DFT results

Compound  Symmetry  Method  Result
K2RhOs3O12  R-3m  r²SCAN  cell volume per atom 14.2 A^3/atom
KMo3Te3  P63/m  HSE06  calculated band gap with SOC 0.00 eV